* a Σ13(134) grain boundary in Mo with its roomy atom taken out and its tight atom taken out: LDA (SIESTA, on a learned potential's structure, basis: double-ζ polarised, mesh ang: 28, reach ang: 12, transmission mesh ang: 130) specific grain boundary resistance 0.725 fΩ m²
* Σ5(310) grain boundary in Cu with a vacancy at the loose site: LDA (SIESTA, on a learned potential's structure, single-ζ) specific grain boundary resistance 0.364 fΩ m²
* (10-11) grain boundary in ruthenium doped substitutionally with oxygen at the site of large local atomic volume: LDA (CP2K, on a learned potential's structure) specific grain boundary resistance 1.040 fΩ m²
* Cu Σ9(221) GB doped interstitially with O at site 1 (cell enlarged by a factor of 2): LDA (CP2K, on a learned potential's structure) specific grain boundary resistance 0.556 fΩ m²